PBEsol gives Cr migration by the interstitial mechanism in anatase TiO2 (I41/amd) (path: the lowest for long-range travel, charge +3) (remark: a rival form or path lies close; the supercell may bias an open shell's anisotropy; not checked against measurements) a slope of the migration barrier with tensile biaxial strain in the (001) plane of 69 meV/%, a slope of the migration barrier with tensile strain under uniaxial stress along [100] (minimum over orientations) of -25 meV/% and a slope of the migration barrier with tensile strain under uniaxial stress along [100] (maximum over orientations) of 82 meV/%.
B3LYP-D4/C-PCM predicts that the first transition state in the aqueous acid hydrolysis of the Si-O bond of Si(OH)3-OSiH3 (a cluster model of SiO2) with H3O⁺ (4 further explicit waters, etchant at 1 mol/L, associative path; at this point: Si-O forms) has a Si-O distance (bond to the leaving group) of 1.663 Å, a magnitude of the imaginary frequency of 136 cm-1, a Si-O distance (forming bond) of 2.310 Å and an angle between the forming bond and the bond to the leaving group of 179 degrees.